Computed values

HfS2 (R-3m) by LDA (VWN) (remark: doubtful: it includes the strain energy of another functional's geometry) -> E − E_1T 10.14 meV atom⁻¹